Computed values

VMo₃N₄ in P-6m2, No. 187
functional: N12
remark: doubtful: it includes the strain energy of another functional's geometry
ΔH_mix relative to MoN (P-6m2) and VN (P-6m2): -14.60 meV per atom